DFT results

- bixbyite In2O3, nitrogen replacing oxygen complexed with fluorine replacing oxygen, charge +1, spin 1/2, about C1 symmetry, nucleus: In with 1 N at 2.11 Å, 4 O at 2.16 to 2.19 Å and 1 F at 2.28 Å, 2.11 Å from the atom with the most spin: r²SCAN on HSE06 geometries (remark: the isotropic part lacks core polarization) indium-115 isotropic HFC constant -232 MHz, ¹¹⁵In dipolar hyperfine coupling T (A∥ = A_iso + 2T) -4.00 MHz
- InGaZnO4 (space group P2/m), vacancy of In next to a vacancy of O, Ga and Zn ordered in rows, charge 0, spin 1/2, on the In site with 6 O at a mean 2.19 Å and the O site with 3 In and 1 Zn at a mean 2.12 Å, about Cs symmetry, nucleus: In with 6 O at 2.12 to 2.28 Å, 3.99 Å from the atom with the most spin, mean of 2 alike: hybrid DFT (HSE06) (remark: the isotropic part lacks core polarization) indium-115 isotropic HFC constant -2.97 MHz, ¹¹⁵In dipolar hyperfine coupling T (A∥ = A_iso + 2T) 0.25 MHz
- Si, substitutional indium complexed with substitutional indium, charge -1, spin 1/2, about D3d symmetry, nucleus: In with 3 Si at 2.51 Å and 1 In at 2.78 Å, part of the defect and with the most spin, mean of 2 alike: hybrid DFT (HSE06) (remark: the isotropic part lacks core polarization) indium-115 isotropic HFC constant 60.8 MHz, ¹¹⁵In dipolar hyperfine coupling T (A∥ = A_iso + 2T) 137 MHz